First-principles data

Within r2SCAN+rVV10, the etch step (*N)SiF3 + H2O(g) → *NH + SiF3(OH)(g) (H2O breaking the last Si-N back bond; once the site has reacted with 2 HF) on β-Si3N4(0001) (F: 6.0 nm⁻², NH: 6.0 nm⁻²) (1.50 nm² surface cell) (remark: charges from the smooth valence density) is found to have a Bader charge on the reacting Si in the TS of 3.25 e, a Bader charge on the reacting N in the TS of -2.16 e, a Bader charge on the reacting O in the TS of -1.35 e and a Bader charge on the reacting H in the TS of 0.54 e.